Simulation summary

olivine-type Mg2SiS4 (space group Pnma), Sm on Mg's site, site 4c at 0.23 0.25 0.49 by r2SCAN with HSE06 band edges => number of unpaired spins in the +1 charge state (4f electrons not counted) 0.00, number of unpaired spins in the 0 charge state (4f electrons not counted) 1, number of unpaired spins in the -1 charge state (4f electrons not counted) 0.00
Al2As4Ca3 (space group C2/c, monoclinic), Tm_Ca center, site 4e at 0 0.1 0.25 by r2SCAN with HSE06 band edges => number of unpaired spins in the +1 charge state (4f electrons not counted) 0.00, number of unpaired spins in the 0 charge state (4f electrons not counted) 1
Cl4ErH2Pr (space group P-6m2, hexagonal), Zr_Er center by r2SCAN+rVV10 with HSE06 band edges => number of unpaired spins in the +1 charge state (4f electrons not counted) 0.00, number of unpaired spins in the 0 charge state (4f electrons not counted) 1
Ca2ThSi8O20 (space group I422), Er on Ca's site by r2SCAN with HSE06 band edges => number of unpaired spins in the +1 charge state (4f electrons not counted) 0.00, number of unpaired spins in the 0 charge state (4f electrons not counted) 1, number of unpaired spins in the -1 charge state (4f electrons not counted) 0.00
Na2O7Sb4 (space group C2/c, monoclinic), Tb_Na center by r2SCAN with HSE06 band edges => number of unpaired spins in the +2 charge state (4f electrons not counted) 0.00, number of unpaired spins in the +1 charge state (4f electrons not counted) 1, number of unpaired spins in the 0 charge state (4f electrons not counted) 0.00
KCu2NbSe4 (space group Ama2), Ho on Cu's site, site 4b at 0.25 0.39 0.25 by r2SCAN+rVV10 with HSE06 band edges => number of unpaired spins in the +2 charge state (4f electrons not counted) 0.00, number of unpaired spins in the +1 charge state (4f electrons not counted) 1, number of unpaired spins in the -1 charge state (4f electrons not counted) 1
HgBeS2 (space group I-42d), Tm on Hg's site by r2SCAN with HSE06 band edges (remark: further charges may be stable) => number of unpaired spins in the +1 charge state (4f electrons not counted) 0.00, number of unpaired spins in the 0 charge state (4f electrons not counted) 1
BF2KO (space group P21/c, monoclinic), Pr_K center, site 4e at 0.35 0.72 0.85 by r2SCAN with HSE06 band edges (remark: further charges may be stable) => number of unpaired spins in the +2 charge state (4f electrons not counted) 0.00, number of unpaired spins in the +1 charge state (4f electrons not counted) 1, number of unpaired spins in the 0 charge state (4f electrons not counted) 2
CaAl2O4 (space group P21/c), Ho on Ca's site, site 4e at 0.47 0.24 0.15 by r2SCAN with HSE06 band edges (remark: further charges may be stable) => number of unpaired spins in the +1 charge state (4f electrons not counted) 0.00, number of unpaired spins in the 0 charge state (4f electrons not counted) 1
CsO8P2Sb (space group P-3, trigonal), Tm_Sb center by r2SCAN with HSE06 band edges (remark: further charges may be stable) => number of unpaired spins in the -1 charge state (4f electrons not counted) 1, number of unpaired spins in the -2 charge state (4f electrons not counted) 0.00
CsS2Tm (space group R-3m, rhombohedral), Cs_Tm center by r2SCAN+rVV10 with HSE06 band edges (remark: further charges may be stable) => number of unpaired spins in the -1 charge state (4f electrons not counted) 1, number of unpaired spins in the -2 charge state (4f electrons not counted) 0.00
KP3Si2 (space group C2/c, monoclinic), Dy_K center, site 8f at 0.17 0.44 0.43 by r2SCAN with HSE06 band edges (remark: further charges may be stable) => number of unpaired spins in the +2 charge state (4f electrons not counted) 0.00, number of unpaired spins in the +1 charge state (4f electrons not counted) 1
NdEr3S6 (space group P21/m), Zr on Nd's site by r2SCAN with HSE06 band edges (remark: further charges may be stable) => number of unpaired spins in the +1 charge state (4f electrons not counted) 0.00, number of unpaired spins in the 0 charge state (4f electrons not counted) 1
Cl6DyNa3 (space group P21/c, monoclinic), Dy_Na center, site 4e at 0.21 0.09 0.74 by r2SCAN+rVV10 with HSE06 band edges => number of unpaired spins in the +2 charge state (4f electrons not counted) 0.00, number of unpaired spins in the +1 charge state (4f electrons not counted) 1, number of unpaired spins in the 0 charge state (4f electrons not counted) 2, number of unpaired spins in the -1 charge state (4f electrons not counted) 1
V2O3(SeO3)2 (space group P21/c), Pm on V's site, site 4e at 0.39 0.13 0.63 by r2SCAN+rVV10 with HSE06 band edges => number of unpaired spins in the +1 charge state (4f electrons not counted) 1, number of unpaired spins in the 0 charge state (4f electrons not counted) 0.00, number of unpaired spins in the -2 charge state (4f electrons not counted) 0.00
RbNdMo2O8 (space group Pbcn), Nd on Rb's site by r2SCAN with HSE06 band edges => number of unpaired spins in the +2 charge state (4f electrons not counted) 0.00, number of unpaired spins in the +1 charge state (4f electrons not counted) 1
Bi2BrNdO4 (space group P4/mmm, tetragonal), Mn_Nd center by r2SCAN with HSE06 band edges (remark: further charges may be stable) => number of unpaired spins in the +3 charge state (4f electrons not counted) 1, number of unpaired spins in the 0 charge state (4f electrons not counted) 4
Cs3PmPr2S6 (space group C2/m, monoclinic), V_Pm center by r2SCAN+rVV10 with HSE06 band edges (remark: further charges may be stable) => number of unpaired spins in the +3 charge state (4f electrons not counted) 0.00, number of unpaired spins in the +1 charge state (4f electrons not counted) 0.00, number of unpaired spins in the -2 charge state (4f electrons not counted) 1, number of unpaired spins in the -3 charge state (4f electrons not counted) 0.00
Li3Zn2SbO6 (space group C2/m), Er on Li's site, site 4g at 0 0.33 0 by r2SCAN with HSE06 band edges => number of unpaired spins in the +2 charge state (4f electrons not counted) 0.00, number of unpaired spins in the +1 charge state (4f electrons not counted) 1, number of unpaired spins in the 0 charge state (4f electrons not counted) 0.00
O9Sr3W2 (space group C2/c, monoclinic), Tb_Sr center, site 4e at 0 0.24 0.25 by r2SCAN with HSE06 band edges (remark: further charges may be stable) => number of unpaired spins in the +1 charge state (4f electrons not counted) 0.00, number of unpaired spins in the 0 charge state (4f electrons not counted) 1
BaHf2O5 (space group C2/m, monoclinic), Pr_Ba center, site 4i at 0.15 0 0.5 by r2SCAN with HSE06 band edges (remark: further charges may be stable) => number of unpaired spins in the +1 charge state (4f electrons not counted) 0.00, number of unpaired spins in the 0 charge state (4f electrons not counted) 1
Ba4AgAuO6 (space group Cmcm), Pm on Ag's site by r2SCAN with HSE06 band edges => number of unpaired spins in the +2 charge state (4f electrons not counted) 0.00, number of unpaired spins in the +1 charge state (4f electrons not counted) 1, number of unpaired spins in the 0 charge state (4f electrons not counted) 0.00
BaDy2O5Pd (space group P4/mbm, tetragonal), Mg_Dy center by r2SCAN with HSE06 band edges (remark: further charges may be stable) => number of unpaired spins in the 0 charge state (4f electrons not counted) 1, number of unpaired spins in the -1 charge state (4f electrons not counted) 0.00
CN2O2Sm2 (space group P-3m1, trigonal), Tb_Sm center by r2SCAN with HSE06 band edges => number of unpaired spins in the 0 charge state (4f electrons not counted) 0.00, number of unpaired spins in the -1 charge state (4f electrons not counted) 1, number of unpaired spins in the -2 charge state (4f electrons not counted) 0.00